formula, case, functional, remark, result
amorphous SiO₂ with 4.1 OH/nm², "reaction C2H3O2* + H2O → AcOH + OH* at a full inhibitor layer of acetic acid (bound by AcOH + OH* → C2H3O2* + H2O; 3.4 per nm²), 1.45 nm² periodic slab, gas held at 10 Pa", transition-state theory on rev-vdW-DF2//r2SCAN+rVV10, r2SCAN+rVV10 missed its lab check on layers' densities and losses; one patch of a glass that a learned potential made; the loss may only thin the layer; the saddle covers only part of the step; the slab has a lower form, "log10 of the net rate per site in s⁻¹, ignoring competing reactions (150 °C) 0.5; log10 of the net rate per site in s⁻¹, ignoring competing reactions (250 °C) 0.4; log10 of the net rate per site in s⁻¹, ignoring competing reactions (350 °C) 0.3; log10 of the net rate per site in s⁻¹, ignoring competing reactions (450 °C) 0.3"
bare tungsten(110), "bis(cyclopentadienyl)cobalt adsorbed, 1.13 nm² periodic slab, gas held at 10 Pa", transition-state theory on rev-vdW-DF2//r2SCAN+rVV10, this method missed its lab check on desorption; the adsorbed molecule has a nearly broken bond, "log10 of the equilibrium fractional coverage by the intact molecule, ignoring reactions (250 °C) 0.0"